Computed values

Q: What does r²SCAN+rVV10 give for C3H6BiI2NS2 (C2/c, monoclinic)?
A: The electron density of states mass is 5.4 m_e, the effective density of conduction states at 300 K is 3.1e+20 per cm³, the distance to the next conduction band is 0.11 eV, the hole mass is 4.7 m_e, the hole density of states mass is 6.1 m_e and the effective density of valence states at 300 K is 3.8e+20 per cm³.

Task: estimate the r²SCAN result for FeU2Se5 (C2/c).
Answer: electron density of states mass 14 m_e, effective density of conduction states at 300 K 1.2e+21 per cm³, distance to the next conduction band of its spin 0.01 eV, hole mass 0.51 m_e, hole density of states mass 0.62 m_e and effective density of valence states at 300 K 1.2e+19 per cm³

Q: What does r²SCAN give for AlBiO3 (P4mm, tetragonal)?
A: The electron density of states mass is 0.34 m_e, the effective density of conduction states at 300 K is 5e+18 per cm³, the distance to the next conduction band is 4.26 eV, the hole mass is 0.58 m_e, the hole density of states mass is 1.1 m_e and the effective density of valence states at 300 K is 3.1e+19 per cm³.

Task: estimate the r²SCAN+U result for silver manganese phosphate (P-1, triclinic).
Answer: electron density of states mass 0.54 m_e, effective density of conduction states at 300 K 9.9e+18 per cm³, distance to the next conduction band of its spin 1.04 eV, hole mass 7.2 m_e, hole density of states mass 6.2 m_e and effective density of valence states at 300 K 3.8e+20 per cm³

Task: estimate the r²SCAN result for NaLa2PaN4 (Fmm2).
Answer: electron density of states mass 1.5 m_e, effective density of conduction states at 300 K 4.7e+19 per cm³, distance to the next conduction band 1.53 eV, hole mass 1.3 m_e, hole density of states mass 3.3 m_e and effective density of valence states at 300 K 1.5e+20 per cm³

Task: estimate the r²SCAN+rVV10 result for Sb(CH3)(N3)2 (P-1, triclinic).
Answer: electron density of states mass 5.4 m_e, effective density of conduction states at 300 K 3.1e+20 per cm³, distance to the next conduction band 0.20 eV, hole mass 2.1 m_e, hole density of states mass 3.6 m_e and effective density of valence states at 300 K 1.7e+20 per cm³

Q: What does r²SCAN+rVV10 give for BaAu2SnSeS3 (P1)?
A: The electron density of states mass is 0.40 m_e, the effective density of conduction states at 300 K is 6.3e+18 per cm³, the distance to the next conduction band is 1.26 eV, the hole mass is 0.56 m_e, the hole density of states mass is 0.70 m_e and the effective density of valence states at 300 K is 1.5e+19 per cm³.

Q: What does r²SCAN+rVV10 give for BaSeTe (Cc, monoclinic)?
A: The electron density of states mass is 0.64 m_e, the effective density of conduction states at 300 K is 1.3e+19 per cm³, the distance to the next conduction band is 0.14 eV, the hole mass is 1.3 m_e, the hole density of states mass is 3.9 m_e and the effective density of valence states at 300 K is 2e+20 per cm³.

Task: estimate the r²SCAN result for Na2NpO2F4 (C2/m).
Answer: electron density of states mass 39 m_e, effective density of conduction states at 300 K 6.1e+21 per cm³, distance to the next conduction band of its spin 0.27 eV, hole density of states mass 40 m_e, effective density of valence states at 300 K 6.2e+21 per cm³ and distance to the next valence band of its spin 1.13 eV

Task: estimate the r²SCAN result for Ba2IrO6Pd (I4/m, tetragonal).
Answer: electron density of states mass 4.2 m_e, effective density of conduction states at 300 K 2.2e+20 per cm³, distance to the next conduction band of its spin 0.18 eV, hole mass 2.2 m_e, hole density of states mass 2.8 m_e and effective density of valence states at 300 K 1.2e+20 per cm³

Q: What does r²SCAN+rVV10 give for Cs3Dy2Se6Tb (C2/m, monoclinic)?
A: The electron density of states mass is 1.1 m_e, the effective density of conduction states at 300 K is 3.1e+19 per cm³, the distance to the next conduction band is 0.49 eV, the hole mass is 0.76 m_e, the hole density of states mass is 1.5 m_e and the effective density of valence states at 300 K is 4.5e+19 per cm³.

Q: What does r²SCAN give for Ba5Ge2N6 (C2/c)?
A: The electron density of states mass is 0.39 m_e, the effective density of conduction states at 300 K is 6.2e+18 per cm³, the distance to the next conduction band is 0.51 eV, the hole mass is 4.3 m_e, the hole density of states mass is 9.5 m_e and the effective density of valence states at 300 K is 7.4e+20 per cm³.

Task: estimate the r²SCAN+rVV10 result for Bi2Cs2GaRb (Ibam, orthorhombic).
Answer: electron density of states mass 0.11 m_e, effective density of conduction states at 300 K 9.1e+17 per cm³, distance to the next conduction band 0.72 eV, hole mass 1.0 m_e, hole density of states mass 2.1 m_e and effective density of valence states at 300 K 7.9e+19 per cm³

Task: estimate the r²SCAN+U result for Fe5O12Ti3 (P1, triclinic).
Answer: electron density of states mass 17 m_e, effective density of conduction states at 300 K 1.7e+21 per cm³, distance to the next conduction band of its spin 0.02 eV, distance to the conduction bottom of the other spin 0.00 eV, hole mass 19 m_e and hole density of states mass 12 m_e

Task: estimate the r²SCAN+rVV10 result for AgCN4H4 (P-1, triclinic).
Answer: electron density of states mass 2.0 m_e, effective density of conduction states at 300 K 7e+19 per cm³, distance to the next conduction band 0.56 eV, hole mass 1.4 m_e, hole density of states mass 2.7 m_e and effective density of valence states at 300 K 1.1e+20 per cm³

Task: estimate the r²SCAN result for CuGdOTe (P4/nmm, tetragonal).
Answer: electron density of states mass 4.4 m_e, effective density of conduction states at 300 K 2.3e+20 per cm³, distance to the next conduction band of its spin 0.08 eV, hole mass 0.54 m_e, hole density of states mass 2.4 m_e and effective density of valence states at 300 K 9.5e+19 per cm³

Q: What does r²SCAN+rVV10 give for HfHgSe2 (R-3m, rhombohedral)?
A: The electron density of states mass is 1.0 m_e, the effective density of conduction states at 300 K is 2.6e+19 per cm³, the distance to the next conduction band is 1.96 eV, the hole mass is 0.33 m_e, the hole density of states mass is 1.2 m_e and the effective density of valence states at 300 K is 3.3e+19 per cm³.

Q: What does r²SCAN give for AgF4Hg (I4/mcm, tetragonal)?
A: The electron density of states mass is 20 m_e, the effective density of conduction states at 300 K is 2.3e+21 per cm³, the distance to the next conduction band of its spin is 0.00 eV, the hole mass is 23 m_e, the hole density of states mass is 22 m_e and the effective density of valence states at 300 K is 2.6e+21 per cm³.

Q: What does r²SCAN give for K3NpO6 (P21/c, monoclinic)?
A: The electron density of states mass is 30 m_e, the effective density of conduction states at 300 K is 4e+21 per cm³, the distance to the next conduction band is 0.00 eV, the hole mass is 2.5 m_e, the hole density of states mass is 6.5 m_e and the effective density of valence states at 300 K is 4.2e+20 per cm³.

Task: estimate the r²SCAN+rVV10 result for InNa3Sb2 (P21/c, monoclinic).
Answer: electron density of states mass 0.80 m_e, effective density of conduction states at 300 K 1.8e+19 per cm³, distance to the next conduction band 0.00 eV, hole mass 0.44 m_e, hole density of states mass 0.69 m_e and effective density of valence states at 300 K 1.4e+19 per cm³

Q: What does r²SCAN+rVV10 give for Br2La2Pb (P-3m1, trigonal)?
A: The electron density of states mass is 1.1 m_e, the effective density of conduction states at 300 K is 2.8e+19 per cm³, the distance to the next conduction band is 1.26 eV, the hole mass is 1.3 m_e, the hole density of states mass is 2.8 m_e and the effective density of valence states at 300 K is 1.2e+20 per cm³.

Task: estimate the r²SCAN result for CdK2O4Pb (P2/m, monoclinic).
Answer: electron density of states mass 0.38 m_e, effective density of conduction states at 300 K 5.9e+18 per cm³, distance to the next conduction band 3.78 eV, hole mass 2.1 m_e, hole density of states mass 2.8 m_e and effective density of valence states at 300 K 1.2e+20 per cm³

Task: estimate the r²SCAN+rVV10 result for HfSe5Sr2Zn (Cmc21, orthorhombic).
Answer: electron density of states mass 0.86 m_e, effective density of conduction states at 300 K 2e+19 per cm³, distance to the next conduction band 0.22 eV, hole mass 0.82 m_e, hole density of states mass 0.93 m_e and effective density of valence states at 300 K 2.2e+19 per cm³

Task: estimate the r²SCAN result for HgLiNaO2 (P3m1, trigonal).
Answer: electron density of states mass 0.20 m_e, effective density of conduction states at 300 K 2.2e+18 per cm³, hole mass 4.8 m_e, hole density of states mass 7.4 m_e, effective density of valence states at 300 K 5e+20 per cm³ and distance to the next valence band 0.00 eV

Q: What does r²SCAN+rVV10 give for C12H15NO5 (P21, monoclinic)?
A: The electron density of states mass is 12 m_e, the effective density of conduction states at 300 K is 9.9e+20 per cm³, the distance to the next conduction band is 0.23 eV, the hole mass is 3.5 m_e, the hole density of states mass is 4.0 m_e and the effective density of valence states at 300 K is 2e+20 per cm³.

Q: What does r²SCAN give for As2CuGa3Se2 (P-4m2, tetragonal)?
A: The electron density of states mass is 0.054 m_e, the effective density of conduction states at 300 K is 3.2e+17 per cm³, the distance to the next conduction band is 1.02 eV, the hole mass is 0.59 m_e, the hole density of states mass is 1.4 m_e and the effective density of valence states at 300 K is 4e+19 per cm³.

Task: estimate the r²SCAN+rVV10 result for C7H16ClNO4 (P21, monoclinic).
Answer: electron density of states mass 2.7 m_e, effective density of conduction states at 300 K 1.1e+20 per cm³, distance to the next conduction band 0.38 eV, hole mass 11 m_e, hole density of states mass 15 m_e and effective density of valence states at 300 K 1.4e+21 per cm³

Task: estimate the r²SCAN+rVV10 result for BPSe4 (I222, orthorhombic).
Answer: electron density of states mass 0.93 m_e, effective density of conduction states at 300 K 2.3e+19 per cm³, distance to the next conduction band 1.89 eV, hole mass 1.3 m_e, hole density of states mass 2.2 m_e and effective density of valence states at 300 K 7.9e+19 per cm³

Task: estimate the r²SCAN result for Bi7O18Ta3 (C2/m, monoclinic).
Answer: electron density of states mass 3.7 m_e, effective density of conduction states at 300 K 1.8e+20 per cm³, distance to the next conduction band 0.05 eV, hole mass 3.8 m_e, hole density of states mass 3.5 m_e and effective density of valence states at 300 K 1.6e+20 per cm³

Q: What does r²SCAN give for AcF4Na (P4/mmm, tetragonal)?
A: The electron density of states mass is 0.53 m_e, the effective density of conduction states at 300 K is 9.6e+18 per cm³, the distance to the next conduction band is 1.25 eV, the hole mass is 3.3 m_e, the hole density of states mass is 7.0 m_e and the effective density of valence states at 300 K is 4.6e+20 per cm³.

Q: What does r²SCAN+rVV10 give for Mg3Se2Te (Cc, monoclinic)?
A: The electron density of states mass is 0.21 m_e, the effective density of conduction states at 300 K is 2.4e+18 per cm³, the distance to the next conduction band is 1.13 eV, the hole mass is 1.4 m_e, the hole density of states mass is 2.8 m_e and the effective density of valence states at 300 K is 1.2e+20 per cm³.

Task: estimate the r²SCAN result for NaPtRbS2 (Cmc21, orthorhombic).
Answer: electron density of states mass 3.2 m_e, effective density of conduction states at 300 K 1.5e+20 per cm³, distance to the next conduction band 0.18 eV, hole mass 1.3 m_e, hole density of states mass 4.2 m_e and effective density of valence states at 300 K 2.2e+20 per cm³